First-principles data

With r²SCAN, we obtain for Ga1 Mn1 Ni6 [P-6m2] a total magnetic moment per atom of 0.8 μB per atom.

Calculations on a substitutional As impurity at the Po site (6-fold site) in Po3 Ra1 [P4/mbm] (site fraction 1/24) with r²SCAN yield a unit cell dimension a of 8.451 angstrom, a length of lattice vector c of 4.486 angstrom, a mean distance between the dopant and its 2 nearest neighbours of 2.782 angstrom and a relative change in volume per atom of -0.760 %.